Simulation summary

Q: What does r2SCAN give for the (001) surface of Rh₂Si (Pnma, no. 62) (Co₂Si-type structure (b < a < c), 22.1 Å slab relaxed in a 1×1 cell, cleaved between atomic planes 0.80 Å apart, Rh-terminated on both sides, Rh atom 1.85 Å below the outermost atom) (remark: r2SCAN probably overstates the clean faces' magnetism)?
A: The out-of-plane displacement Δz from the bulk site (positive outward) is -0.05 angstrom, the magnitude of the lateral shift from the unrelaxed bulk position is 0.04 angstrom, the QTAIM atomic charge is -0.68 e and the closest Rh-Si contact is 2.342 angstrom.

Q: What does HSE06 + one-dimensional multiphonon theory give for Al on N's site in wurtzite AlN (P63mc) (net spin 2 μB at charge 0 and 1 μB at charge -1) (remark: from an extrapolated curve; depends on where the coupling is taken; such values missed their lab check badly, and real capture can be far faster)?
A: The σn(T = 300 K) for direct multiphonon capture of an electron at a defect of charge 0 is 2.1e-19 cm², the σn(T = 150 K) for direct multiphonon capture of an electron at a defect of charge 0 is 1.5e-19 cm², the σn(T = 450 K) for direct multiphonon capture of an electron at a defect of charge 0 is 3.7e-19 cm², the direct multiphonon electron capture coefficient at 300 K for the defect in charge state 0 is 4.4e-12 cm³/s and the activation energy of the electron capture cross-section near 300 K, charge state 0 is 0.03 eV.

Q: What does DD-PBE0 on r2SCAN geometries give for interstitial Mo in amorphous Ta₃N₅ (charge: 0, configurational average over supercells) (remark: not checked against measurements; a learned potential made the glass; charge or spin leaves the guest in some cells; a saddle is unconfirmed)?
A: The migration barrier over 10 Å from the lowest-energy site is 3.72 eV.

Task: estimate the r2SCAN+rVV10//rev-vdW-DF2 result for the reaction Mo(PhEt)2* → Mo(PhEt)* + PhEt* on Mo(321) precovered with 5.4 CO per nm² (1.67 nm² cell, PhEt: ethylbenzene) (remark: the same calculation in rev-vdW-DF2 missed its lab check on clean surfaces' barriers).
Answer: saddle-point energy with respect to the gaseous reactant -3.99 eV and ΔETS relative to the clean surface (gas-phase reference for both) 2.01 eV

Task: estimate the r2SCAN result for In replacing W in W₂C (P3̄1m, no. 162) (remark: not checked against measurements).
Answer: dissolution energy of In with elemental bulk In and W as reference states 2.65 eV

Q: What does r2SCAN give for non-polar orthorhombic (Pbcn) Hf0.5Zr0.5O2 with S on 1.56% of the anion sites (zero external stress, random alloy modelled by one Hf₁₆Zr₁₆O₆₃S SQS) (remark: not checked against measurements)?
A: The total energy difference with respect to the polar Pca2_1 polymorph is 27.5 meV per formula unit.

Q: What does r2SCAN ΔSCF give for an O atom (neighbours Zn at 1.98 Å (which has 4 O), Zn at 2.00 Å (4 O), In at 2.10 Å (4 O), In at 2.39 Å (6 O)) in amorphous In-Zn oxide (In:Zn = 1:1) (defect-free, quenched sample 6) (remark: not checked against measurements; a learned potential made the glass)?
A: The ΔEB(O 1s) with respect to the pristine-film O average is 0.41 eV.

Q: What does r2SCAN give for an O atom (bonded to 2 In and 2 Zn at 1.97 to 2.28 Å) in amorphous In-Ga-Zn oxide (In:Ga:Zn = 2:1:3) (defect-free, quenched sample 6) (remark: such values missed their lab check; a learned potential made the glass)?
A: The NQCC C_Q for ¹⁷O is 2.56 MHz and the quadrupolar asymmetry is 0.52.

Task: estimate the PBE0-D4//rev-vdW-DF2 result for solid Ba(C14H23)2(thf) (C14H23 has SMILES CC(C)c1cc(C(C)C)c(C(C)C)[cH-]1) (molecular solid in C2/c, primitive cell of 2 formula units, assumed to pack like the corresponding strontium compound) (remark: the same calculation in rev-vdW-DF2 missed its lab check on differences between like compounds).
Answer: Δ_subH at 298 K 152.3 kJ mol⁻¹

Task: estimate the PBEsol + Landauer transport result for the (325̄3) twin–matrix interface in TaN (structure type WC) (remark: the same calculation in r2SCAN missed its lab check on pure metals' clean boundaries; a lower structure may exist; sensitive to the cell, as the crystal has few channels).
Answer: area-specific resistance 43.2 fΩ m², average probability of electron reflection 64.7 % and G/A (Landauer) 0.01499 ×10¹⁵ S/m²

Task: estimate the HSE06 ΔSCF on r2SCAN+rVV10 geometries result for a C atom (in C10H10O3Sc; bonded to H, 2 C and Sc; C-C 1.47 to 1.52 Å, C-Sc 2.31 Å) of the adsorbed product of the step O-Sc(C5H5)2* + O3 → O-Sc(C5H5)(C5H5O3)* (earlier: ScCp3 binds at O-H and loses Cp as CpH) on α-cristobalite SiO2(101) with 4.9 single silanols per nm² (coverage 0.61 per nm²) (remark: not checked against measurements; the product may have lower forms).
Answer: core-level C 1s binding-energy shift (relative to C bonded to H, 2 C and Sc in gaseous ScCp3) -0.68 eV

Task: estimate the r2SCAN+rVV10 result for the etch step (*N)2(*NH)Si(NH2) + HF(g) + H2O(g) → (*N)2(*NH)SiF + H2O(g) + NH3(g) (HF replacing NH2, with H2O as the proton's relay) on amorphous Si₃N₄ with NH₂ and NH surface densities of 4.3 and 4.3 nm⁻² (Si site with initial Si-N bond lengths of 1.71, 1.71, 1.81 and 1.85 Å, cleavage of the 1.71 Å bond, 1.16 nm² surface cell) (remark: its edge-sharing tetrahedra may be unusually reactive; one patch of a glass that a learned potential made; one site of one small amorphous model; the surface is metastable, as it has a lower form).
Answer: final-state length of the newly formed Si–F bond 1.61 angstrom

Q: What does PBEsol at r2SCAN's lattice give for Ti replacing Hf neighboring a H interstitial defect in baddeleyite-type HfO₂ (charge 0, C1 symmetry, local vibrational mode: the 3rd highest of 3, a bend or wag of H across its bond to O) (remark: may lie within the host's longitudinal optical band)?
A: The mode frequency (harmonic) is 887 cm-1.

Q: What does transition-state theory on r2SCAN+rVV10 give for the reaction Ge-Se + HF → Ge-F + H-Se of one molecule with one Ge-Se bond in GeSe with an amorphous structure (one site chosen for a low-lying TS, d(Ge–Se) = 2.55 Å, ∠Ge–Se–Ge = 107°, 2 Se on the attacked Ge, 2 Ge on the leaving Se) (remark: not checked against measurements; a learned potential made the glass; the attacked bond doesn't fully break; no tunnelling or back reaction)?
A: The pre-exponential factor including the ZPE term at 900 °C (log10 of the value in s⁻¹) is 13.2.

Q: What does LC-ωPBE-D3(BJ)/SMD//B3LYP-D4 give for the aqueous cleavage of the Si-H bond of Si-H on the dimer of a nine-atom cage cut from Si(100) and capped with H (a cluster model of silicon) by OH⁻ with N(CH3)4⁺ (associative alternative to the most favorable pathway found, 1 M etchant as a preformed complex, 3 added explicit waters) (remark: this method missed its lab check)?
A: The Gibbs free energy barrier at 25 °C (largest rise from the reactants or any preceding minimum) is 70.3 kJ mol⁻¹.

Task: estimate the r2SCAN result for Sb on a Si site at the Si-terminated NiSi₂(111)/Ti-terminated TiN(111) coincidence interface (A = 0.88 nm² per solute, coincidence lattice of 7:12 surface meshes, azimuthal rotation 10.9°, TiN strained by -2.8% and -2.8%) (remark: this method missed its lab check; an idealized interface, with no sites tried inside the TiN; the conductor would break within itself first).
Answer: free-surface minus interface segregation energy per solute atom (Rice-Wang, negative = embrittling), with the solute on the NiSi₂ fracture surface -1.52 eV and change in Griffith work of interfacial separation due to the solute, per unit area, solute on the NiSi₂ free surface after cleavage -0.28 J m-2

Task: estimate the r2SCAN ΔSCF on HSE06 geometries result for a Si atom (bonded to 2 Si at 2.35 to 2.48 Å and 1 Ge at 2.40 Å; 2.1 Å from the defect's centre; 6.3 Å into the Si0.5Ge0.5 from the interface) at a Ge vacancy (charge 0; 4.9 Å into the Si0.5Ge0.5 from the interface) in a stack of coherent Si₀.₅Ge₀.₅/Si(001) heterostructure with Si₀.₅Ge₀.₅ strained to the substrate (remark: atoms' shifts narrowly missed their lab check; one small model of the interface; the frozen core made Si's shifts 12% too large in test molecules).
Answer: Si 2p BE shift vs. the same atom without the defect -0.11 eV

Q: What does rev-vdW-DF2 give for the reaction Ni(PF3)4(g) + SiH3CH3(g) → NiSi(s) + 4 PF3(g) + H2(g) + CH4(g) (remark: this method missed its lab check, putting depositions too far uphill)?
A: The reaction free energy at 200 °C with each gas at 1 bar is -2.53 eV, the reaction free energy at 300 °C with each gas at 1 bar is -3.10 eV and the reaction free energy at 400 °C with each gas at 1 bar is -3.66 eV.

Task: estimate the r2SCAN result for N on O's site next to interstitial H in bixbyite In2O3 (Ia-3) (net spin 1 μB at charge +3 and 0 μB at charge +2, in a metastable form at charge +2) (remark: it has rearranged away from the named sites; one charge is never the lowest (negative U); the pair isn't bound at some charges; such values missed their lab check).
Answer: reorganization energy in charge state +3, from the optimized geometry of charge state +2 0.98 eV, S (q = +3, from the q = +2 geometry) 28, 1D effective phonon energy ħΩ, charge +3, +3/+2 CCD 30 meV, reorganization energy in charge state +2, from the optimized geometry of charge state +3 1.22 eV, S (q = +2, from the q = +3 geometry) 34 and 1D effective phonon energy ħΩ, charge +2, +3/+2 CCD 32 meV

Task: estimate the HSE06 result for a Si dangling bond (backed by three Si, a centre of the Pb family) with added H near the interface of SiO₂ on a Si(001) substrate (distance from interface 1 into the Si: 1.0 Å) (remark: one site in one model; shallow levels aren't counted; a lower structure may be missing).
Answer: defect charge stable across the Si bandgap 0.00 e

Q: What does PBEsol on HSE06 geometries give for Pb replacing Zn in zincite (ZnO) (charge +1, spin 1/2, about C3v symmetry, nucleus: Zn with 4 O at 1.95 to 2.00 Å, 3.32 Å from the atom with the most spin, mean of 3 alike)?
A: The ⁶⁷Zn electric quadrupole coupling e²qQ/h is 9.87 MHz and the site spin magnetisation (Voronoi-cell integration) is 0.002 electrons.

Q: What does ωB97M-V/SMD//B3LYP-D4 with 12 explicit outer waters give for the complexation equilibrium [Pb(C₃H₂O₄)(H₂O)₃](aq) + C₃H₂O₄²⁻(aq) ⇌ [Pb(C₃H₂O₄)₂(H₂O)]²⁻(aq) + 2 H₂O (ligand, in any protonation state: malonate) (remark: this method missed its lab check; the method's mean absolute error on like measurements is 2.5 log units)?
A: The decadic logarithm of the complexation constant at 25 °C is 0.6 and the standard Gibbs free energy of reaction at 25 °C is -3.5 kJ mol⁻¹.

Task: estimate the RPBE at r2SCAN's lattice result for Al on Si's site next to P on Si's site in ZrSiO4 (I41/amd) (charge 0, Cs symmetry, local vibrational mode: the only one) (remark: its lab check passed, but had no case like this; may lie within the host's longitudinal optical band).
Answer: mode frequency (harmonic) 1114 cm-1

Q: What does RPBE//rev-vdW-DF2 give for the reaction Rh(EtCp)(cod)* → Rh(cyclo[C(CHCH3)CHCHCHCH])(cod)* + H* on Rh(211) precovered with 7.9 NH per nm² (1.78 nm² cell, cod: 1,5-cyclooctadiene) (remark: it binds differently on the clean surface)?
A: The ΔETS relative to the clean surface (gas-phase reference for both) is 0.17 eV.

Q: What does RPBE on r2SCAN geometries give for dissolved Re in Ni3Si (Pm-3m) (rich limits set by the pure elements or spontaneous vacancies, ignoring other compounds) (remark: the same calculation in r2SCAN missed its lab check)?
A: The equilibrium Ea for Ni-vacancy-assisted diffusion from the ground-state site, Ni-rich is 3.31 eV and the equilibrium activation energy for diffusion by the Ni vacancy mechanism, relative to its most stable site (Si-rich limit) is 1.74 eV.

Q: What does PBEsol + Landauer transport give for the symmetric tilt grain boundary (1 1 12)[11̄0] of C11b-type WSi₂ (remark: the same calculation in r2SCAN missed its lab check on pure metals' clean boundaries; sensitive to the cell, as the crystal has few channels)?
A: The area-specific resistance is 12.0 fΩ m², the average probability of electron reflection is 65.8 % and the G/A (Landauer) is 0.05495 ×10¹⁵ S/m².

Task: estimate the r2SCAN+rVV10 result for the band of the Mo-O stretch of O bonded to Co and Mo (one mode per cell) at the reacting site after the step MoO2Cl2 → MoO2Cl* + Cl* on bare (0001)-oriented Co (simulation cell of 0.8 nm²) (remark: the product may have lower forms).
Answer: average interatomic distance in the bonds that stretch 1.750 angstrom and Cartesian interatomic force constant along the bond 32.7 eV/Å²

Q: What does PBEsol on rescaled r2SCAN geometries give for a free-standing 0.57 nm thick (001) film of TaP (I41md) (4 atomic layers, unlike faces with the top one Ta-terminated, with 9 Cl atoms/nm² adsorbed in an ordered layer on the top face, 300 K, current along the less conductive in-plane <100> axis) (remark: not checked against measurements)?
A: The width-normalized ballistic conductance at ΔEF = -0.2 eV is 3.65 G₀/nm, the width-normalized ballistic conductance at ΔEF = -0.1 eV is 3.08 G₀/nm, the width-normalized ballistic conductance at ΔEF = +0.1 eV is 2.82 G₀/nm and the width-normalized ballistic conductance at ΔEF = +0.2 eV is 2.51 G₀/nm.

Task: estimate the RPBE on rescaled r2SCAN geometries result for Al₂Au (Fm3̄m, no. 225) (remark: not checked against measurements).
Answer: ballistic conductance per cross-sectional area of the bulk crystal for [101̄] transport at 300 K 0.698 ×10¹⁵ S/m²

Q: What does r2SCAN+rVV10//rev-vdW-DF2 give for the reaction Al(N(CH3)2)3* → Al(N(CH3)2)2* + N(CH3)2* on Al/Ni-terminated NiAl(110) precovered with 3.0 (Cp) per nm² (1.64 nm² cell) (remark: the same calculation in rev-vdW-DF2 missed its lab check on clean surfaces' barriers; the layer rearranges into a higher form than its reference, and a lower one may exist)?
A: The barrier height from the adsorbed reactant to the transition state is 1.52 eV and the saddle-point energy with respect to the gaseous reactant is 0.61 eV.

Q: What does PBEsol on rescaled r2SCAN geometries give for a free-standing (110) nanofilm (thickness 1.11 nm) of TaC (Fm3̄m, no. 225) (7-atomic-layer-thick film)?
A: The g(EF), electronic density of states per atom at the Fermi level is 0.376 states/(eV atom).

Q: What does ωB97M-V/SMD//B3LYP-D4 give for the aqueous cleavage of the Si-H bond of Si(SiH3)2(OH)-H (a cluster model of silicon) by water (helped by NH3) (3 further explicit waters, etchant at 1 mol/L, an alternative to the lowest path found, associative path) (remark: this method missed its lab check)?
A: The Gibbs free energy barrier at 25 °C (largest rise from the reactants or any preceding minimum) is 74.7 kJ mol⁻¹.